DFT results

[PBEsol on rescaled r²SCAN geometries] cubic Ir in Fm-3m, freestanding 0.44-nm-diameter nanowire oriented along the [111] direction, 7 atoms per unit cell, competing magnetic state with local moments up to 0.79 μ_B summing to 4.14 μ_B (remark: not checked against measurements; another spin state competes): specific ballistic conductance G_b/A along the wire axis at room temperature = 0.383 ×10¹⁵ S/m²